C₇H₆O₄S (P2₁/c) by r2SCAN+rVV10 shifted to the HSE06 gap => direct absorption onset at α = 1 μm⁻¹ 3.84 eV, theoretical absorption onset energy minus bandgap 0.02 eV, direct absorption onset at α = 10 μm⁻¹ 3.92 eV, direct-transition absorption coefficient α(589 nm) 0.00 per μm, theoretical maximum power conversion efficiency of a 0.5 μm thick solar cell from direct absorption 0.2 %
Zr₂CrS₄ (C2/m) by r2SCAN => C46 -14.7 GPa
FrCaPS4 (P21/m) by r2SCAN+rVV10 => minimum P–S interatomic distance 2.03 Å, minimum Ca–S interatomic distance 2.82 Å, minimum Fr–S interatomic distance 3.48 Å
MgBr₂·H₂O (Pnma) by r2SCAN+rVV10 => average volume per atom 17 Å^3/atom
cristobalite-type boron arsenate by r2SCAN => E(VB) − E(VB−1) 0.00 eV
LiTl2ScCl6 (Fm-3m) by r2SCAN+rVV10 => effective mass of electrons 3.60 m_0
In₁₂Pd₆Ba (R3̄m) by r2SCAN => Ba 5d projected DOS at the Fermi level (states/eV per Ba atom) 0.30, Pd 4d projected DOS at the Fermi level (states/eV per Pd atom) 0.22, In 5s projected DOS at the Fermi level (states/eV per In atom) 0.12, In 5p projected DOS at the Fermi level (states/eV per In atom) 0.35
TaNb2W3 (P4/mmm) by r2SCAN => mean net atomic charge of Ta from Bader analysis 0.69 e, mean net atomic charge of Nb from Bader analysis 0.68 e, mean net atomic charge of W from Bader analysis -0.69 e
ordered SrTe₀.₅S₀.₅ (P6₃/mmc) by r2SCAN+rVV10 shifted to the HSE06 gap => refractive index perpendicular to the c axis at 589 nm 2.36, RI at 589 nm (along c) 2.37
Cu₄Y₃Ge₂ (P6̄2m) by r2SCAN => interband ε2 averaged over 800–2500 nm 17
V₂PaInO₈ (I4̄) by r2SCAN => ΔEf -2.8 eV per atom
Sc6Ni2Ru (Immm) by r2SCAN => (ρλ)_max (worst transport axis) 39.7 ×10⁻¹⁶ Ω m², spin polarization of the current -7 %